compound & symmetry & theory & heat of formation [eV per atom] \\
\hline
NaSr4SnSe2S2 & Pmmn & r²SCAN & -1.95 \\